At the LAK on r2SCAN geometries level, a Zn atom (bonded to 5 O at 1.96 to 2.15 Å) in amorphous InZnO_x (In/Zn = 1/1) (quenched structure 5, no defects) (remark: such values missed their lab check; a learned potential made the glass) shows a C_Q (e²qQ/h) of ⁶⁷Zn of 14.7 MHz.
According to r2SCAN with HSE06 band edges, interstitial Pt in anosovite-type tantalum(V) nitride (remark: a lower state may be missing; a further charge may be stable; a charge may not be stable) has a most positive stable charge of 4 e.
At the transition-state theory with Eckart tunneling on PBE0-D3(BJ)//ωB97X-D3(BJ) level, the gas-phase reaction GeH2Cl2 + H2 → GeH3Cl + HCl (remark: the same calculation in ωB97M-V missed its lab check on rates) shows a log₁₀[k_∞(100 °C)/(cm³ molec⁻¹ s⁻¹)] of -38.3, a log₁₀[k_∞(200 °C)/(cm³ molec⁻¹ s⁻¹)] of -32.7, a log₁₀[k_∞(300 °C)/(cm³ molec⁻¹ s⁻¹)] of -29.0 and a log₁₀[k_∞(400 °C)/(cm³ molec⁻¹ s⁻¹)] of -26.4.
According to r2SCAN+rVV10, an unsupported 6-cation-layer (001) slab cleaved from ferroelectric o-Hf0.5Zr0.5O2 (Pca21) (polar axis c, Hf and Zr in alternate planes, with 1 × (O replaced by N on the positive face and H⁺ added on the negative face) per 26 Å² cell) (remark: not checked against measurements) has an average bond length d_avg of O coordinated to 4 metal atoms at the surface with positive polarization charge of 2.20 Å and a ⟨q_Bader⟩ of O_4c at the positive polar surface of -1.37 e.
At the one-shot HSE06 on r2SCAN+rVV10 orbitals and geometries level, a free-standing (101) film of 6 cation layers cut from tetragonal (P42/nmc) Hf0.5Zr0.5O2 (indexed on a 3.6 × 3.6 × 5.2 Å cell, Hf and Zr in alternate planes, bare, doped with 2 In for Hf and 1 O vacancy per 45 Å² cell, dopants in the outermost cation layer) (remark: not checked against measurements; includes the doped film's leaving its phase; the k-mesh can miss a band edge) shows an ionisation energy at the face closer to the dopants of 7.82 eV, a far-side ionization potential (IP) of 5.98 eV, an E_EA at the dopant-side face of 3.85 eV, an E_vac − E_CBM at the far surface of 2.01 eV and a calculated energy band gap (counting any surface states) of 3.97 eV.
At the rev-vdW-DF2 level, Ir(100) with adsorbed IrF6 (remark: this method missed its lab check on binding energies) shows a harmonic Gibbs free energy of adsorption at 10 Pa and 200 °C of -1.16 eV, a harmonic Gibbs free energy of adsorption at 10 Pa and 300 °C of -0.91 eV and a harmonic Gibbs free energy of adsorption at 10 Pa and 400 °C of -0.67 eV.
According to HISS, a gallium vacancy near the interface of HfO2 with the (0001) surface of GaN (in GaN, 4.2 Å from interface 2 (GaN (000-1), N face, against HfO2), 4 N neighbours) (remark: one site in one model; a metastable level in HSE06; the same calculation in HSE06 missed its lab check) has a (0/-1) charge transition level above the VBM of GaN of 1.60 eV.
At the HSE06 level, a Ga-on-Ti substitution next to an O vacancy defect in rutile (titanium dioxide) (charge +2, spin 1/2, about C1 symmetry, nucleus: O with 1 Ga at 2.02 Å and 2 Ti at 2.14 to 2.18 Å, with the most spin) shows a p-orbital spin population in the atom's PAW sphere of 0.719 electrons.
According to rev-vdW-DF2, an ordered monolayer of the thiol C18H38S (R-SH → RS* + ½ H2, R = octadecyl) on unmodified rhenium (0001) (molecules packed at 3.81 per nm², 1 to a cell) (remark: this kind of calculation missed its lab check) has a ML thickness (top atom of uncoated substrate to top atom of film, leaving out H) of 17.7 Å.
According to r²SCAN, C interstitial at the 90° Shockley partial dislocation in cubic carbon (C) (Fd-3m) (Burgers vector 1/6⟨112⟩, line along ⟨110⟩, glide plane (111), core structure: glide set, with the double-period reconstruction, one defect per 10.1 Å of line) (remark: not checked against measurements) has a +1/0 charge-state transition energy at the dislocation core, referenced to the bulk valence band edge of 0.85 eV, a 0/-1 charge-state transition energy at the dislocation core, referenced to the bulk valence band edge of 2.78 eV, a charge transition level ε(+1/0) in the bulk, relative to the VBM of 0.61 eV and a charge transition level ε(0/-1) in the bulk, relative to the VBM of 3.69 eV.
According to r2SCAN ΔSCF on r2SCAN+rVV10 geometries, a surface Ta atom (bonded to 5 N, and to O of the adsorbate; 0.5 Å below the adsorbate-free surface's top heavy atom; one of 4 alike) beside intact adsorbed Ti(OiPr)4 on distorted, bare (100) slab of cubic TaN (areal coverage of 0.65 per square nanometer) (remark: its lab check passed, but had no case like this; the thin slab distorts; the surface is metastable, as it has a lower form; the slab is probably too thin, so it may be 0.4 eV off; its calibration, in a metal, may not carry over) has a Ta 4f7/2 BE (vs. E_F, one-point calibration to experiment) of 23.96 eV.
According to ωB97M-V//ωB97X-D3(BJ), the gas-phase dissociative electron attachment e⁻ + ZrCl3(hmds) → ZrCl2(hmds) + Cl⁻ (hmds: bis(trimethylsilyl)amido) (remark: not checked against measurements) has a 0 K thermochemical threshold energy of 1.38 eV.
According to r2SCAN molecular dynamics, the recoil ejection of SiHBr2 from the surface of silicon (100) (clean p(2×2) asymmetric-dimer starting surface, HBr uptake 6.8 nm⁻²) (individual trajectory after a 3.642 eV surface-normal kick toward the vacuum on SiHBr2 as a whole, linked to the slab by 1 Si–Si bond, its Si located 1.29 Å below the uppermost atom, 1.18 nm² cell at 0 K) has a max atomic displacement (slab atoms, at the time of SiHBr2 escape) of 0.58 Å.
According to PBEsol on r2SCAN geometries, a Cr-on-Al substitution in tetragonal intermetallic Ru2Al3 (I4/mmm) (lowest of the nonequivalent sites, elemental-reference or zero-vacancy-energy bounds for the rich limits, equilibrium with other compounds disregarded) (remark: not checked against measurements) has a heat of solution of bulk chromium at the Ru-rich limit of 0.57 eV and a heat of solution of bulk chromium at the Al-rich limit of 1.69 eV.
According to HSE06, interstitial Ni in zinc-blende aluminum phosphide (F-43m) (uncharged) (remark: rough, as an atom is too loosely held to be harmonic) has a Ni–P stretching force constant for the 4 nearest P neighbors of 1.8 eV/Å² and a Ni–Al stretching force constant for the 6 nearest Al neighbors of 0.2 eV/Å².
According to rev-vdW-DF2, the reaction Ni(CO)4* → Ni(CO)3* + CO* on Si-terminated NiSi2(111) precovered with 5.2 CO per nm² (lateral cell area: 1.15 nm²) (remark: this method missed its lab check on clean surfaces' barriers; the surface itself rearranges) has an E_a from the adsorbed reactant of 0.47 eV and a ΔE_a,app (covered − clean), with gas-phase reference states of -0.10 eV.
According to r2SCAN on HSE06 geometries, a Ge-on-Al substitution next to a Zn-on-Al substitution in sapphire (alumina) (charge +1, spin 1/2, about C1 symmetry, nucleus: O with 3 Al at 1.86 to 1.96 Å and 1 Zn at 2.08 Å, with the most spin) has an oxygen-17 quadrupole coupling constant (QCC) of -2.77 MHz and a net spin within the atom's Voronoi cell of 0.183 electrons.
At the rev-vdW-DF2//r2SCAN+rVV10 level, the reaction O-H* + InMe2(OiPr) → O-InMe(OiPr)* + CH4 (first ligand exchange) on hydroxylated bixbyite In2O3(111), with 3.4 bridging OH per nm² (1.78 nm² cell) (remark: r2SCAN+rVV10 missed its lab check on barriers) shows a forward reaction barrier from the adsorbed state of 1.41 eV, an apparent barrier referenced to separated reactants of -0.83 eV and a reverse reaction barrier relative to the adsorbed product state of 1.33 eV.
According to ωB97M-V//r2SCAN+rVV10, the reaction Pb* + 2 F* + Ga(NMe2)3(g) → Pb vacancy + PbF(NMe2)(g) + GaF(NMe2)2(g) at a top Pb atom (originally bonded to 7 F) on β-PbF2(111) (1.35 nm² cell) (remark: r2SCAN+rVV10 missed its lab check on which materials etch; may include a rearrangement of the surface; the vacancy's form may be peculiar to r2SCAN+rVV10) has a net reaction energy per atom removed of 2.95 eV.
According to rev-vdW-DF2, the band of the torsion of OH bonded to Si (mixed with the skeletal bend at B bonded to three O; one mode per cell) at the reacting site after the step B-O-H* + Hf(NMe2)4 → B-O-Hf(NMe2)3* + HNMe2 (earlier: BCl3 binds at O-H and loses Cl as HCl, then H2O replaces the grafted group's Cl with OH, releasing HCl (twice)) on hydroxylated (101) face of α-cristobalite SiO2 with 4.9 OH nm⁻² present as single silanols (A_cell = 1.6 nm²) (remark: such values missed their lab check in r2SCAN+rVV10; the product may have lower forms; less sure, as it couples to atoms that were held) has a harmonic normal-mode frequency of 735 cm-1.
According to r2SCAN on HSE06 geometries, an O-on-N substitution next to a B vacancy defect in cubic boron nitride (BN) (F-43m) (defect charge 0, total spin 1, approximate point group C3v) has an integrated spin density summed over all B sites of -0.05 electrons, an integrated spin density summed over all N sites of 2.05 electrons and an integrated spin density summed over all O sites of 0.00 electrons.
According to r²SCAN, a vacancy of O next to a vacancy of Si in Si2N2O (Cmc21) (in its lowest form at each charge) (remark: the spin is unsure; the supercell may bias an open shell's anisotropy; not checked against measurements) has a rate of change of formation energy with (001) in-plane biaxial tensile strain at charge 0 of -10 meV/% and a formation energy change per unit tensile strain under [100] uniaxial stress, defect charge 0 of 19 meV/%.
According to r2SCAN molecular dynamics, the recoil ejection of WCl2 from the surface of clean W(110) + 7.1 Cl/nm² (kick along the outward normal to the group WCl2 as a whole with ligands that it shared with its neighbours, which has 10 W-W and 4 Cl-W bonds to the surface and whose W lies 1.93 Å below the highest atom, 0.85 nm² cell at 0 K) (remark: not checked against measurements) has an est. post-escape outward K.E. of WCl2 (recoil energy 11.87 eV) of 0.21 eV and an est. post-escape outward K.E. of WCl2 (recoil energy 17.65 eV) of 6.07 eV.
According to r2SCAN on HSE06 geometries, Si on Al's site next to a vacancy of N in wurtzite AlN (P63mc) (charge +1, spin 1/2, about Cs symmetry, nucleus: N with 4 Al at 1.88 to 1.90 Å, 4.88 Å from the atom with the most spin, mean of 2 alike) (remark: in a test radical the isotropic part was over 25% off the all-electron value) has an isotropic part of the nitrogen-14 hyperfine tensor of 15.2 MHz and a ¹⁴N dipolar HFCC A_dip (A∥ = A_iso + 2A_dip) of 2.01 MHz.